Calculations on Te substituting for Cl in Mg2PCl (R3m) (under +1.2% of biaxial strain in the (0001) plane (on the ordered crystal's own axes), 1 in 7) with PET-OMat-S (machine-learned potential) yield a substitution energy E_sub of 1.45 eV.

Calculations on a (1 1 0)-oriented surface of D03 Fe3Ga (8.0 Å slab) with LDA yield a work function Φ of 5.05 eV.